Calculated properties

* (100) NiCuAl surface [No. 44], 6.9 Å film: PBEsol density of states within about 0.2 eV of the Fermi level 0.579 states/eV per atom
* ordered Sn0.125Si0.875 [No. 115], neutral antisite Sn on the Si sublattice (SnSi) (site 1 of 4), 32-atom cell, Si-rich: PBEsol (remark: doubtful: it includes the strain energy of another functional's geometry) formation energy -0.21 eV
* (111) L12 Ni3Fe surface [No. 221], 8.2 Å film: PBE mean distance to the nearest neighbour 2.448 Å, distance between the film's outermost nuclei 6.069 Å, shortest distance between two atoms 2.427 Å
* B2 LuAu [Pm-3m], Zr substituting for Lu, 25% Zr: PBEsol+SOC density of states within about 0.4 eV of the Fermi level 0.727 states/eV per atom